Computed values

According to TASK, Al on Si's site near the interface of nitrided SiO2 on the polar faces of 4H-SiC (d = 0.5 Å into 4H-SiC, interface 1, 4H-SiC (0001) (Si face)/nitrided SiO2) (remark: one site in one model; shallow levels aren't counted) has a stable charge across the gap of 4H-SiC of -1 e.
At the r2SCAN level, interstitial oxygen near the 4H-SiC(0001)/Al2O3 interface (0.4 Å past interface 2 into amorphous Al2O3 on the 4H-SiC(000-1) C face, bonds to 1 Al and 1 C when charged +1, to 1 Al and 1 C when charged 0) (remark: one site in one model; shallow levels aren't counted) shows a stable charge across the gap of 4H-SiC of 0.00 e.